Ta_W defect in a free-standing 2H-WS2 monolayer
functional: r2SCAN+rVV10
remark: a lower bound, as the guest's own compounds aren't counted; not checked against measurements
formation energy at q = 0 under tungsten-rich conditions with body-centered cubic tantalum as the Ta source: -0.57 eV
formation energy at q = 0 under sulfur-rich conditions with body-centered cubic tantalum as the Ta source: -3.12 eV

Mn on Mo's site in free-standing monolayer 2H-MoTe2
functional: r2SCAN+rVV10
remark: not checked against measurements
formation energy when neutral (from α-Mn and bcc Mo): 0.88 eV

Nb on B's site in free-standing monolayer h-BN
functional: r2SCAN+rVV10
remark: depends on the cell's size; not checked against measurements
E_f(q = 0) relative to bcc Nb and α-B: 6.05 eV

SH on Se's site in free-standing monolayer 2H-WSe2
functional: rev-vdW-DF2
remark: not checked against measurements
formation energy when neutral (from α-S, H2 gas and solid Se): 0.91 eV

nickel adatom on free-standing single-layer 1T-PtSe2
functional: r2SCAN+rVV10
remark: not checked against measurements
zero-charge defect formation energy, bulk fcc nickel reservoir: 2.14 eV

H on Se's site in free-standing monolayer 1T-HfSe2
functional: r2SCAN+rVV10
remark: depends on the cell's size; a lower bound, as the guest's own compounds aren't counted; not checked against measurements
defect formation energy in the neutral charge state, Hf-rich limit, H2 gas as the H reservoir: 0.26 eV
defect formation energy in the neutral charge state, Se-rich limit, H2 gas as the H reservoir: 2.46 eV

free-standing Janus MoSSe ML (2H) containing Se at one Mo site
functional: rev-vdW-DF2
remark: not checked against measurements
formation energy when neutral (from solid Se and bcc Mo): 5.54 eV

Zn_Mo defect in a free-standing 2H-MoS2 monolayer
functional: rev-vdW-DF2
remark: not checked against measurements
neutral defect formation energy referenced to hcp Zn and bcc Mo: 5.44 eV

Au substituting for Pd in freestanding pentagonal-structured monolayer PdS2
functional: HSE
remark: a hybrid suits the metal reservoir poorly; not checked against measurements
formation energy when neutral (from fcc Au and fcc Pd): 1.79 eV

Ta_Mo defect in a free-standing 2H-MoSe2 monolayer
functional: r2SCAN+rVV10
remark: a lower bound, as the guest's own compounds aren't counted; not checked against measurements
formation energy at q = 0 under molybdenum-rich conditions with body-centered cubic tantalum as the Ta source: -0.30 eV
formation energy at q = 0 under selenium-rich conditions with body-centered cubic tantalum as the Ta source: -2.34 eV

an adatom of Al on free-standing monolayer GaS
functional: rev-vdW-DF2
remark: not checked against measurements
zero-charge defect formation energy, bulk fcc aluminum reservoir: 2.31 eV

O2 at the S site of a free-standing CdI2-type (1T) PtS2 monolayer
functional: rev-vdW-DF2
remark: not checked against measurements
formation energy for q = 0, chemical potentials from O2 gas and α-S: -0.99 eV

substitutional Ni on the Hf site in freestanding 1T-HfS2 monolayer
functional: rev-vdW-DF2
remark: not checked against measurements
formation energy when neutral (from fcc Ni and hcp Hf): 5.20 eV

a vacancy of Zr in free-standing monolayer 1T-ZrSe2
functional: r2SCAN+rVV10
remark: depends on the cell's size; not checked against measurements
E_f (q = 0) vs. hcp Zr: 6.61 eV
zero-charge formation energy in Zr-rich growth conditions: 6.61 eV
zero-charge formation energy in Se-rich growth conditions: 2.12 eV